SrCF in C2/m, No. 12; DFT (LDA) (remark: without LO-TO splitting); ω<sub>max</sub>(Γ): 1887 1/cm